[r2SCAN meta-GGA] tetragonal CdNaKTe₂ in I4̄m2: r2SCAN gap without the coupling = 1.51 eV
[r2SCAN meta-GGA] trigonal Al₂CaC₂ in P3̄m1: r2SCAN gap without the coupling = 1.12 eV
[r2SCAN meta-GGA] triclinic NbRb₂S₃ in P1̄: r2SCAN gap without the coupling = 1.23 eV
[r2SCAN meta-GGA] triclinic C₂₈H₂₄N₂O₄S₄ in P1̄: r2SCAN gap without the coupling = 1.23 eV
[r2SCAN meta-GGA] orthorhombic MgCuLiS₂ in Pccm: r2SCAN gap without the coupling = 2.36 eV
[r2SCAN meta-GGA] trigonal Bi₃SeBr₇ in P3m1: r2SCAN gap without the coupling = 2.51 eV
[r2SCAN meta-GGA] cubic ZnLu₂Se₄ in Fd3̄m: r2SCAN gap without the coupling = 0.64 eV
[r2SCAN meta-GGA] trigonal Pd₂TlS₃ in P3̄m1: r2SCAN gap without the coupling = 0.72 eV
[r2SCAN meta-GGA] rhombohedral HfMgO₃ in R3̄: r2SCAN gap without the coupling = 5.62 eV
[r2SCAN meta-GGA] monoclinic AlIn₂LaSe₆ in C2/c: r2SCAN gap without the coupling = 1.72 eV
[r2SCAN meta-GGA] rhombohedral Ba₆P₃N in R3̄: r2SCAN gap without the coupling = 0.98 eV
[r2SCAN meta-GGA] orthorhombic In₂La₂BaSe₇ in Pbam: r2SCAN gap without the coupling = 1.19 eV
[r2SCAN meta-GGA] monoclinic ZnRb₂I₄ in P2₁/m: r2SCAN gap without the coupling = 3.65 eV
[r2SCAN meta-GGA] rhombohedral KSn₂As₃O₁₂ in R3̄c: r2SCAN gap without the coupling = 3.00 eV
[r2SCAN meta-GGA] hexagonal LaHAt₂ in P6₃/mmc: r2SCAN gap without the coupling = 3.04 eV
[r2SCAN meta-GGA] orthorhombic Sr₃SiP₄ in Pnma: r2SCAN gap without the coupling = 1.58 eV
[r2SCAN meta-GGA] C18H15N5O in P-1: r2SCAN gap without the coupling = 2.72 eV
[r2SCAN meta-GGA] monoclinic SnIn₂Na₂Se₆ in C2/m: r2SCAN gap without the coupling = 1.19 eV
[r2SCAN meta-GGA] monoclinic Tl₃BS₃ in P2₁/m: r2SCAN gap without the coupling = 1.51 eV
[r2SCAN meta-GGA] orthorhombic KH₂SeI in Pmma: r2SCAN gap without the coupling = 4.20 eV
[r2SCAN meta-GGA] Bi2MgO5 in P21/c: r2SCAN gap without the coupling = 1.32 eV
[r2SCAN meta-GGA] monoclinic AgKRbBr₃ in P2₁/m: r2SCAN gap without the coupling = 2.99 eV
[r2SCAN meta-GGA] monoclinic Y₂C₃N₆ in C2/m: r2SCAN gap without the coupling = 2.78 eV
[r2SCAN meta-GGA] trigonal Pa₂PbO₆ in P3̄m1: r2SCAN gap without the coupling = 2.68 eV